First-principles data

| Crystal | Symmetry | Case | Method | Remark | Result |
|---|---|---|---|---|---|
| Sc3O2S2 | R-3m | - | DFT (r2SCAN) | - | crystal density 3.69 g/cm³; formation energy ΔE_cp relative to the most competing phases 32 meV per atom; cohesion energy 6.33 eV atom⁻¹; N(E_F) 0.42 per eV per atom |
| rhombohedral Ga2 N4 W1 | R-3 | - | MPB, on r2SCAN with the gap of HSE06 | - | minimum pitch between two waveguides at 532 nm 655 nm |
| orthorhombic Pd1 Si2 Y1 | Cmcm | - | r2SCAN+rVV10 | - | net magnetic moment μ 0.00 μB per atom |
| Mg2Mn(CN2)3 | P-3m1 | temperature: 300 | Boltzmann equation in the hybrid HSE06 | without scattering by spins | HSE06-BTE ⟨κ_l⟩ at 300 K 10.37 W/mK; smallest principal value of the HSE06 BTE lattice thermal conductivity tensor at 300 K 8.93 W/mK; ratio of κ_L along the most conductive direction to that along the least conductive at 300 K (Boltzmann transport, HSE06) 1.24 |